gaseous TeH(OMe), name: hydrido(methoxo)tellurium / binary-encounter-Bethe (BEB) theory on G0W0 levels//ωB97X-D3(BJ) (remark: not checked against measurements) / 70 eV total electron ionisation (EI) cross-section: 10.5 Å² / 100 eV total electron ionisation (EI) cross-section: 9.96 Å² / 200 eV total electron ionisation (EI) cross-section: 7.70 Å² / 500 eV total electron ionisation (EI) cross-section: 4.44 Å² / 1000 eV total electron ionisation (EI) cross-section: 2.67 Å²
α-Al2O3 (R-3c), Ga on Al's site next to Si on Al's site, charge 0, spin 1/2, about C3 symmetry, nucleus: Al with 6 O at 1.84 to 2.01 Å, 3.31 Å from the atom with the most spin, mean of 3 alike / DD-PBE0 on HSE06 geometries (remark: this charge is never the stable one; the isotropic part lacks core polarization) / a$_{iso}$(²⁷Al): 3.98 MHz / ²⁷Al anisotropic hyperfine constant b (A∥ = a + 2b): 0.56 MHz
wurtzite GaN, calcium-manganese pair (CaGa–MnGa), charge -1, spin 2, about Cs symmetry, nucleus: Ga with 4 N at 1.94 to 1.95 Å, 3.12 Å from the atom with the most spin, mean of 2 alike / PBEsol on HSE06 geometries (remark: the sign means little, as η is near 1) / ⁶⁹Ga quadrupolar coupling constant C$_{Q}$: 2.49 MHz
SiO2 on Si(111), Si atom (bonded to 4 Si at 2.31 to 2.35 Å; 4.0 Å from the defect's centre; 4.2 Å into the Si from the interface) at a Si vacancy (charge 0; 0.9 Å into the Si from the interface) in a stack / r²SCAN ΔSCF on HSE06 geometries (remark: atoms' shifts narrowly missed their lab check; one small model of the interface; the frozen core made Si's shifts 12% too large in test molecules) / Si 2p XPS chemical shift from the mean binding energy inside the defect-free silicon: -0.19 eV
rock salt Zn0.67Mg0.33O with Se on 2.08% of the anion sites, zero stress, one Zn$_{32}$Mg$_{16}$O$_{47}$Se special quasirandom structure (SQS) / r²SCAN+rVV10 / unit-cell volume per cation site: 19.38 Å³
C14 YOs2 (P63/mmc), averaged over orientations, single crystal with fully diffuse surfaces / r²SCAN with spin–orbit coupling + a Boltzmann size-effect model (remark: not checked against measurements; its bulk resistivity comes from a calculation that missed its lab check; the phonons aren't converged; the lattice has imaginary phonons at 295 K in one or more functionals; the mean free path is too short for Boltzmann transport to be reliable) / thin-film resistivity at 295 K and 5 nm thickness: 147 μΩ-cm / thin-film resistivity at 295 K and 10 nm thickness: 140 μΩ-cm / thin-film resistivity at 295 K and 20 nm thickness: 137 μΩ-cm / thin-film resistivity at 295 K and 50 nm thickness: 135 μΩ-cm
cubic CoSi$_{2}$ (cobalt silicide) (Fm-3m, no. 225), In on Si's site near Si on Co's site / RPBE (remark: not checked against measurements) / E$_{f}$ − E$_{f}$(In_Co): -0.38 eV
the reaction CH3CH2OH* → CH3CHOH* + H* on Mo(110) precovered with 10.7 CO per nm², 1.12 nm² cell / r²SCAN+rVV10//rev-vdW-DF2 (remark: the same calculation in rev-vdW-DF2 missed its lab check on clean surfaces' barriers; it binds differently on the clean surface) / transition-state destabilisation relative to the clean surface, both energies referenced to the gas (positive = less stable): 0.71 eV
second transition state in the aqueous cleavage of the Si-O bond of Si((CH2)3NH2)(OH)2-OSiH3 (a cluster model of a low-k film or a silane's monolayer) by water (helped by H3PO4), 3 further explicit waters, etchant at 1 mol/L, associative path; at this point: Si-O breaks and H transfer / ωB97M-V/SMD//B3LYP-D4 / Wiberg bond order (WBO) of the silicon–oxygen bond to the leaving group: 0.36 / q$_{IAO}$(central Si): 1.75 e / leaving O atom charge (IAO): -0.92 e
2H-MoTe$_{2}$ (P6$_{3}$/mmc, no. 194), tungsten interstitial defect ($\mathrm{W_{i}}$) / r²SCAN+rVV10 with HSE06 band edges (remark: a lower state may be missing; a further charge may be stable; a charge may not be stable) / highest stable charge state: 2 e
V_O + H, one H captured by an O vacancy, in amorphous InGaSnZnO (In:Ga:Sn:Zn = 2:1:1:2), site average / HSE06 (remark: a learned potential made the glass; not checked against measurements) / easiest single-hop barrier for hydrogen migration among the metal cations, charge state +1: 1.52 eV
HfF$_{4}$(100) plus one HfF$_{4}$ unit, reaction Hf* + 4 F* + 4 H2(g) → HfH4(g) + 4 HF(g) at the added Hf atom (originally bonded to 6 F), simulation cell with a 1.52 nm² cross-section parallel to the surface / RPBE//r²SCAN+rVV10 (remark: r2SCAN+rVV10 missed its lab check on which materials etch) / overall reaction energy, normalised to the number of atoms removed: 8.81 eV